- Y3MoO6 (R-3), biaxial ε_∥ = +3%, (10-10) plane: TM (remark: doubtful: the gap is so narrow that the bands may be crossed or inverted) theoretical minimum vertical band gap 0.094 eV